Calculated properties

According to HSE06-D3(BJ)//r2SCAN+rVV10 with a CCSD(T) cluster correction, the etch step (*O)SiF2(CH3) + HF(g) + NH3(g) → *OH + NH3(g) + SiF3(CH3)(g) (HF breaking the last Si-O back bond, with NH3 as the proton's relay) on α-cristobalite SiO2(101) surface with 4.9 single silanols/nm² (computational cell spanning 1.63 nm² in the surface plane) (remark: r2SCAN+rVV10 missed its lab check on barriers; a barrierless path may exist; a higher saddle may lie on the way; the saddle covers only a later part of the step; the saddle covers only part of the step) has a backward barrier from the surface-bound products of 0.24 eV.